At the DFT-PBEsol level, adsorbed atomic O on the (110) surface of W (tungsten) in #229 (stepped (5 4 1̄) surface without reconstruction, 11.6 Å terraces, step edges parallel to [11̄1], one O for every 8.2 Å of step, at the terrace center and 3-fold coordinated by terrace W) (remark: converged only to about 0.04 eV) shows a change in the work function from the clean surface's of -0.04 eV.

According to DFT-PBEsol, the solute Ga on the (111) surface of Cu (copper) in #225 (substitutional Ga in the Cu edge row of a close-packed step (type B, triangular microfacet), Ga–Ga spacing 7.6 Å along the step, unreconstructed vicinal (332) with 11.7 Å terraces) (remark: converged only to about 0.04 eV) has a change in the work function from the clean surface's of 0.03 eV.